First-principles data

amorphous InGaZnO$_4$ generated with a cooling rate of 270 K/ps, Zn atom (bonded to 3 O and 1 H; to 4 O without the defect; 1.66 Å from the defect) at an O vacancy holding one H (charge -1; as H on metal; the missing O was bonded to 1 In and 3 Zn; nearest metals In at 1.6 Å, In at 1.8 Å, Zn at 2.0 Å, Zn at 3.6 Å and In at 3.9 Å) | LAK on r2SCAN geometries (remark: such values missed their lab check; a learned potential made the glass; metals trap two of the electrons, and in HSE06 such forms are almost never as stable as charge +1; includes a lasting rearrangement of the glass) | quadrupole coupling C_Q of ⁶⁷Zn: 20.9 MHz
a-InZnO (In:Zn = 1:5), Zn atom (bonded to 4 O; 2.40 Å from the defect) at interstitial H (charge +1; as a hydroxyl; nearest metals Zn at 2.4 Å, Zn at 2.5 Å, Zn at 2.5 Å, Zn at 2.6 Å and Zn at 2.7 Å) | LAK on r2SCAN geometries (remark: such values missed their lab check; a learned potential made the glass; includes a lasting rearrangement of the glass) | quadrupole coupling C_Q of ⁶⁷Zn: -16.6 MHz
a-In–Ga–Zn–O with cation ratio In:Ga:Zn = 1:1:2, Zn atom (bonded to 3 O; 3.35 Å from the defect) at an O vacancy (charge +2; the missing O was bonded to 1 In, 1 Ga and 2 Zn; nearest metals Zn at 2.4 Å, Zn at 2.4 Å, Ga at 2.6 Å, Zn at 3.3 Å and Ga at 3.4 Å) | LAK on r2SCAN geometries (remark: such values missed their lab check; a learned potential made the glass; includes a lasting rearrangement of the glass) | quadrupole coupling C_Q of ⁶⁷Zn: 48.5 MHz
a-InZnO (In:Zn = 1:1), Zn atom (bonded to 4 O at 1.92 to 2.04 Å), defect-free, melt-quenched sample 2 | LAK on r2SCAN geometries (remark: such values missed their lab check; a learned potential made the glass) | quadrupole coupling C_Q of ⁶⁷Zn: 21.8 MHz
a-In–Ga–Zn–O with cation ratio In:Ga:Zn = 1:1:4, Zn atom (bonded to 5 O at 1.96 to 2.12 Å), defect-free, melt-quenched sample 1 | r2SCAN with semicore states (remark: such values missed their lab check; a learned potential made the glass) | quadrupole coupling C_Q of ⁶⁷Zn: -20.7 MHz
a-InZnO (In:Zn = 1:2), Zn atom (with a share of the trapped electrons; neighbours O at 1.96, 2.06 and 2.07 Å; nearest metal In at 2.62 Å; 2.63 Å from the defect) at interstitial H (charge -1; as a hydroxyl; nearest metals Zn at 2.3 Å, Zn at 2.6 Å, Zn at 2.6 Å, Zn at 2.6 Å and Zn at 2.7 Å) | r2SCAN (remark: such values missed their lab check; a learned potential made the glass; it may ionize in a larger cell; metals trap two of the electrons, and in HSE06 such forms are almost never as stable as charge +1) | quadrupole coupling C_Q of ⁶⁷Zn: 22.9 MHz | field-gradient asymmetry η: 0.50
a-In–Ga–Zn–O with cation ratio In:Ga:Zn = 1:3:6, Zn atom (bonded to 4 O at 1.86 to 2.28 Å), defect-free, melt-quenched sample 1 | r2SCAN with semicore states (remark: such values missed their lab check; a learned potential made the glass) | quadrupole coupling C_Q of ⁶⁷Zn: 44.8 MHz
a-InZnO (In:Zn = 1:3), Zn atom (bonded to 4 O at 1.94 to 2.08 Å) (the lower in coupling of 2 such), defect-free, melt-quenched sample 4 | HSE06 on r2SCAN geometries (remark: such values missed their lab check; a learned potential made the glass) | quadrupole coupling C_Q of ⁶⁷Zn: 20.3 MHz
amorphous In-Ga-Zn oxide (In:Ga:Zn = 1:3:2), Zn atom (bonded to 4 O; 2.84 Å from the defect) at interstitial H (charge -1; as a hydroxyl; nearest metals Zn at 2.4 Å, Zn at 2.5 Å, Zn at 2.8 Å, In at 2.9 Å and Ga at 2.9 Å) | HSE06 on r2SCAN geometries (remark: such values missed their lab check; a learned potential made the glass; metals trap two of the electrons, and in HSE06 such forms are almost never as stable as charge +1) | quadrupole coupling C_Q of ⁶⁷Zn: 13.5 MHz
a-InZnO (In:Zn = 2:1), Zn atom (neighbours O at 2.05, 2.11, 2.13, 2.13 and 2.15 Å; nearest metal In at 2.92 Å; 2.95 Å from the defect) at interstitial H (charge +1; as a hydroxyl; nearest metals Zn at 2.7 Å, In at 2.7 Å, In at 2.9 Å, Zn at 3.0 Å and In at 3.2 Å) | HSE06 on r2SCAN geometries (remark: such values missed their lab check; a learned potential made the glass) | quadrupole coupling C_Q of ⁶⁷Zn: 16.1 MHz | field-gradient asymmetry η: 0.30
a-GaZnO (Ga:Zn = 1:2), Zn atom (bonded to 4 O; 3.54 Å from the defect) at an O vacancy (charge +2; the missing O was bonded to 2 Ga and 2 Zn; nearest metals Ga at 2.1 Å, Zn at 2.4 Å, Zn at 2.8 Å, Ga at 3.0 Å and Zn at 3.4 Å) | LAK on r2SCAN geometries (remark: such values missed their lab check; a learned potential made the glass; includes a lasting rearrangement of the glass) | quadrupole coupling C_Q of ⁶⁷Zn: 28.9 MHz